Formula & System & Method & Remark & Result \\
\hline
aqueous species Pd(C$_2$H$_3$N$_3$)$_2$(H$_2$O)$_2$²⁺ & square planar, singlet, ligand bound by 2 ring N, protonated at ring N ×2; ligand, in any protonation state: 1,2,4-triazole & ωB97M-V/SMD//B3LYP-D4 with no outer waters & - & orbital energy of the HOMO -10.628 eV; LUMO energy level (E$_{LUMO}$, potentially a diffuse state) -0.382 eV; implicit-solvent free energy of solvation -799.7 kJ/mol; dipole moment (origin at the center of mass) 7.45 D \\
hydrolysis of the Si–N bond in the silicon nitride cluster model SiF3-NHSi(OH)3 by water in aqueous solution & extra explicit H2O: 3, medium: pure water, mechanism: associative & r²SCAN-D4/SMD//B3LYP-D4 & this method missed its lab check; no saddle was found, so a constrained structure stands in for it & G$_{rel}$ of the 4th TS (Si–N bond-breaking step, 25 °C, separated reactants as reference) -21.5 kJ/mol \\